Computed values

Q: What does HSE06 hybrid DFT give for MgSnN2 (Pna21) (temperature: 300, grain: 1)?
A: The HSE06 lattice thermal conductivity κ<sub>lat</sub> in the c direction at 300 K from the phonon Boltzmann equation is 48.93 W/(m K).

Q: What does HSE06 (with r2SCAN's spin-orbit coupling added) give for CdSnAsP (I2<sub>1</sub>2<sub>1</sub>2<sub>1</sub>) (gap: HSE06, wavelength: 589, thickness: 500)?
A: The calculated band-gap energy (incl. SOC) is 0.71 eV and the calculated band gap indirectness with SOC (E<sub>dir</sub> − E<sub>g</sub>) is 0.00 eV.

Q: What does r2SCAN meta-GGA give for the (111) surface plane of Sc<sub>5</sub>Co<sub>2</sub> (C2/c) (spin-restricted)?
A: The work function is 2.92 eV.

Q: What does r2SCAN+rVV10 give for PmHg<sub>2</sub>Te (Cmcm)?
A: The enthalpy of formation is -0.91 eV per atom.

Task: estimate the r2SCAN meta-GGA result for Hf<sub>4</sub>CuSi<sub>4</sub> (C2/m).
Answer: modulus of rigidity (G) 103 GPa and E 255 GPa

Q: What does HSE06 hybrid DFT give for YAs3S6 (R-3)?
A: The calculated minimum vertical gap between the valence and conduction bands is 2.60 eV and the calculated band-gap energy (incl. SOC) is 2.50 eV.

Q: What does strained cells' levels (r2SCAN, without spin-orbit coupling) give for chalcopyrite BeGeP<sub>2</sub>?
A: The CBM deformation potential E<sub>def</sub> is 1.8 eV.

Task: estimate the r2SCAN meta-GGA result for HfZr<sub>3</sub>C<sub>2</sub> (P-3m1).
Answer: ρ 7.69 g/cc, energy relative to competing phases 54 meV per atom, E<sub>coh</sub> 7.15 eV per atom and density of states at the Fermi energy 0.55 per eV per atom

Task: estimate the strained cells' stresses (r2SCAN+rVV10) result for ZnSiAs2 (P-4m2).
Answer: input longitudinal modulus for the AMSET calculation 144 GPa

Task: estimate the HSE06 hybrid DFT result for Cr<sub>4</sub>SiS<sub>8</sub> (F-43m).
Answer: calculated band gap 1.82 eV

Q: What does r2SCAN+D4 with independent particles and HSE06's gap, at long wavelengths give for hexagonal Bi<sub>2</sub>Ge<sub>2</sub>Te<sub>5</sub> (P-3m1) (gap: HSE06, wavelength: 193, thickness: 500)?
A: The index of refraction n(λ → ∞) at the independent-particle level is 5.65 and the Δn(ω→0) in the IPA is 0.259.

Q: What does r2SCAN meta-GGA give for the (010) surface plane of LaV<sub>3</sub>O<sub>9</sub> (P2<sub>1</sub>/m)?
A: The specific surface energy is 0.53 J m⁻².